formula, space group, theory, total magnetic moment per atom [μ_B/atom]
UCuGa, P-62m, r2SCAN, 0.9